Computed values

## rearranged form of bare β-Ga2O3(010), recoil ejection of Ga from the surface, kick 25° from the outward normal at a random open azimuth to the Ga atom, which has 4 Ga-O bonds to the surface and lies 0.29 Å below the highest atom, 1.37 nm² cell at 0 K, one trajectory after a recoil of 15.52 eV
r²SCAN molecular dynamics results
force on Ga at 82.35 fs (positive back toward the surface): 1.26 eV/Å
force on Ga at 99.75 fs (positive back toward the surface): 1.09 eV/Å
force on Ga at 118.31 fs (positive back toward the surface): 0.66 eV/Å
force on Ga at 137.75 fs (positive back toward the surface): 0.27 eV/Å